Calculations on the point defect Fe_Ni in tetragonal Ni2B (I4/mcm, tetragonal) (substitution level 1/16) with r²SCAN-L (remark: doubtful: it includes the strain energy of another functional's geometry) yield an energy of substitution of 0.3 eV.
Calculations on hexagonal RuMo3N4 (P-6m2, hexagonal) with PET-OMat-S (machine-learned potential) yield a GH of 141.6 GPa, an E_Hill of 370.5 GPa, a C11 of 523.1 GPa, a C12 of 221.7 GPa, a C13 of 193.9 GPa and a C33 of 636.4 GPa.
With r²SCAN+rVV10, we obtain for Ru substituting for Mn in Rb2NaMnO4 (P21/m) (1 in 4) a net spin magnetisation per cell of 7 Bohr magnetons and a largest single-site spin moment (m_max) of 1.548 Bohr magnetons.
Calculations on a monoclinic Y8C4Bi(110) slab (C2/m, monoclinic) (film thickness 3.5 Å) with r2SCAN yield an E_surf of 1.0 J/m².
Calculations on an ultrathin sheet of rhombohedral TaBSe (R-3m, rhombohedral) (1 ML) with v2-sregTM (remark: doubtful) yield an electron work function of 4.8 eV.
Calculations on a tetragonal Ni2Si(100) slab (P4/nmm, tetragonal) (film thickness 15.3 Å) with r2SCAN yield an E_surf of 2.0 J/m².
With GAM, we obtain for O substituting for C (next to 3 Hf and 3 Zr) in Hf3ZrC2N2 (R3m) (1 in 8) an energy of substitution of -3.1 eV.
Calculations on a tetragonal AuMoV2(001) slab (P4/nmm, tetragonal) (film thickness 12.3 Å) with r²SCAN+SOC yield an electron work function of 4.9 eV.
With WC, we obtain for the point defect O_F in rhombohedral ReZnF6 (R-3, rhombohedral) (O doping level: 16.7%) a net spin magnetisation per cell of 2 Bohr magnetons and a largest single-site spin moment (m_max) of 1.355 Bohr magnetons.
Calculations on monoclinic Zn2Pb3S5 (C2/m, monoclinic) with HSEsol+SOC yield a calculated lowest direct bandgap of 1.097 eV and a hole effective mass (harmonic mean over directions) of 0.339 m₀.
With PBEsol, we obtain for a vanadium atom occupying a molybdenum lattice site (next to 2 Mo, 6 Si and 4 Ta) in orthorhombic TaMo2TiSi4 (Pmm2, orthorhombic) (substitution level 1/8) an energy of substitution of -0.3 eV.
With HSE06, we obtain for the point defect H_i^{×} in trigonal Al3BN2P2 (P3m1, trigonal) (32-atom supercell, referenced to the pure elements) (remark: doubtful: it includes the strain energy of another functional's geometry) a ΔEf of 0.9 eV.
With SCAN+rVV10, we obtain for FePt5 (C2/m) a magnetic moment per atom of 0.8 μB/atom.
With MS1, we obtain for the point defect P_N in monoclinic Ba3NF3 (P21/m, monoclinic) (substitution level 1/4) (remark: doubtful: it includes the strain energy of another functional's geometry) an energy of substitution of -0.8 eV.
With HSE12s, we obtain for the point defect Va_Y^{×} in rhombohedral NiYO3 (R-3c, rhombohedral) (40 atoms per supercell) a net spin magnetisation per cell of 5 Bohr magnetons and a largest single-site spin moment (m_max) of 1.373 Bohr magnetons.
Calculations on a monoclinic FeRbS2(001) slab (C2/c, monoclinic) (film thickness 7.2 Å) with PBEsol yield an electron work function of 4.4 eV.